DFT results

PBEsol predicts that tetragonal Pd2InSn (space group P4/mmm) (lattice fixed to that of Pd2InAl) has a density of states within about 0.2 eV of the Fermi level of 0.296 states/eV per atom, a Drude plasma energy (mean over directions) of 6.956 eV, a Drude plasma energy (in the basal plane) of 6.986 eV, a resistivity times mean free path, ρλ (mean over directions) of 10.34 10⁻¹⁶ Ω m², a resistivity times mean free path, ρλ (in the basal plane) of 10.04 10⁻¹⁶ Ω m² and a resistivity times mean free path, ρλ (along c) of 10.99 10⁻¹⁶ Ω m².
PBEsol gives NaRhCl6 (space group R-3) a lowest optical phonon at the zone centre (negative if imaginary) of 78.24 cm⁻¹.
PBEsol+D3 predicts that rhombohedral K4AgCl5 (space group R-3m) has a hole mass (harmonic mean over directions) of 2.054 m_e.
r2SCAN+D3(BJ) gives monoclinic HfZrS3Se (space group Pm) a volume of 23.3 Å³/atom.